## K2BiNbO6 (Fm-3m), Zr substituting for Bi, 1 in 4
RPBE results
remark: doubtful: it includes the strain energy of another functional's geometry
substitution energy: -8.19 eV

## bct Sn (I4/mmm, tetragonal), (110) surface, 10.3 Å thick film
DFT (PBE) results
average nearest-neighbor distance ⟨d_NN⟩: 3.203 Å
height difference between the highest and lowest nuclei in the film: 7.289 Å
smallest interatomic separation: 3.203 Å

## CrMoCN (P3m1), (11-20) surface, 7.0 Å film
DFT (PBE) results
remark: doubtful
surface energy per unit area: 2.38 J m⁻²

## Al2PN (P-4m2, tetragonal)
DFT (PBE) results
volume: 15.1 Å³ per atom

## Si5C (I-4m2, tetragonal)
MACE-MPA-0 (machine-learned potential) results
remark: doubtful: it relaxed to a cell whose proportions differ from the given one's by over 8%
volume: 16.2 Å³ per atom

## TiNiSi2 (Pmn21), (100) surface, 3.8 Å film
PET-MAD-S 1.6 (machine-learned potential) results
surface energy per unit area: 1.58 J m⁻²

## Nb2CN (P-6m2, hexagonal)
DFT (PBE) results
computed band-gap energy: 0.00 eV

## ordered NbAs0.5P0.5 (Imm2, orthorhombic), silicon-for-arsenic substitution (Si_{As}), 1/9 substitution
PET-OMAD-S (machine-learned potential) results
substitution energy: 0.60 eV

## ordered W0.5Mo0.5Si2 (Cmmm, orthorhombic), (100) surface, 4.6 Å thick film
MACE-MPA-0 (machine-learned potential) results
surface energy per unit area: 1.95 J m⁻²

## β-La, (001) surface, 7.7 Å thick film
r2SCAN+D3(BJ) results
electronic density of states near the Fermi level (within about 0.2 eV): 1.324 states/eV per atom

## Ti3Ge2Si4 (C222)
DFT (PBE) results
volumetric mass density: 4.993 g/cm³
average nearest-neighbor distance ⟨d_NN⟩: 2.589 Å
lattice constant a: 4.797 Å
lattice parameter b: 8.327 Å
cell length c: 6.681 Å
average distance between Ti and its 10 nearest neighbours: 2.716 Å

## Ba2HfPbO6 (P4/mmm, tetragonal)
DFT (PBEsol) results
lattice constant a: 5.952 Å
cell length c: 4.222 Å

## BiSbSeTe2 (R3m, rhombohedral), freestanding sheet, 1-layer
hybrid DFT (HSE06) results
computed E_g (direct): 1.455 eV

## InGaAlAs3 (P3m1, trigonal), zinc-for-aluminum substitution (Zn_{Al}) (site 2 of 2), Zn doping level: 25%
DFT (PBEsol) results
remark: doubtful
total magnetic moment per cell: 0.251 μB
largest local magnetic moment (spin contribution): 0.048 μB

## MnVP2 (Pmn2_1, orthorhombic), (010) surface, 10.6 Å thick film
DFT (PBE) results
remark: doubtful
vacuum work function: 4.56 eV

## NaO4I (C2/c), F substituting for O, 1 in 16
SevenNet-l3i5 (machine-learned potential) results
substitution energy: -1.85 eV

## ScAl2N3 (Immm, orthorhombic)
DFT (r2SCAN) results
lattice constant a: 2.955 Å
lattice parameter b: 4.300 Å
cell length c: 8.878 Å

## wurtzite AlN (P6_3mc, hexagonal), neutral missing nitrogen atom (v_{N}), biaxially strained by +1% in the (0001) plane, cell of 36 atoms
r2SCAN+D3(BJ) results
total magnetic moment per cell: 1 μB
largest local magnetic moment (spin contribution): 0.027 μB

## GeSb2Se2Te2 (R3m, rhombohedral), freestanding sheet, 1-layer
DFT-LDA results
cleavage energy E_cl: 0.34 J m⁻²

## ordered TiTa0.5Nb0.5Si4 (Cm, monoclinic), neutral missing silicon atom (v_{Si}) (site 2 of 6), 24-atom supercell, referenced to the pure elements
DFT-LDA results
remark: doubtful: it includes the strain energy of another functional's geometry
E_f: 0.19 eV

## MgHfN2 (I-42d, tetragonal), (110) surface, 5.1 Å thick film
DFT (PBE) results
surface energy per unit area: 1.74 J m⁻²

## ZrGeO4 (I4_1/a, tetragonal), (001) surface, 10.5 Å thick film
hybrid DFT (HSE06) results
computed E_g (direct): 5.717 eV

## ordered W0.5Mo0.5S1.5Te0.5 (P3m1, trigonal)
PBE0 results
computed width of the largest electronic gap close to E_F: 1.640 eV
computed energy gap between occupied and unoccupied states: 1.640 eV

## MnFe2Co2 (C2/m, monoclinic), (001) surface, 9.1 Å thick film
DFT (PBE) results
electronic density of states near the Fermi level (within about 0.2 eV): 1.006 states/eV per atom
DOS spin polarization near E_F: -11.98 %
largest local magnetic moment (spin contribution): 2.774 μB